Calculations on Mg3Pd2PtZn3 [P-62m] with DFT (r2SCAN) yield a reflectivity at 450 nm of 46 %, a reflectivity at 550 nm of 63 %, a reflectivity at 633 nm of 67 % and a reflectivity at 650 nm of 68 %. Calculations on CaCo3(CO3)4 [P1] with r2SCAN+U yield a logarithmic derivative of the magnetic moment with respect to volume of 0.04 and a modulus of hydrostatic compression of 113 GPa. Calculations on Li2MgGeS4 [Pmn21] with DFT (r2SCAN) yield an average atomic basin volume of lithium from Bader analysis of 3.6 Å3, an average atomic basin volume of magnesium from Bader analysis of 6.5 Å3, an average atomic basin volume of germanium from Bader analysis of 12.8 Å3 and an average atomic basin volume of sulfur from Bader analysis of 35.0 Å3. Calculations on monoclinic perovskite LaVO3 with r2SCAN+U yield an average atomic basin volume of lanthanum from Bader analysis of 17.4 Å3, an average atomic basin volume of vanadium from Bader analysis of 7.6 Å3 and an average atomic basin volume of oxygen from Bader analysis of 11.9 Å3.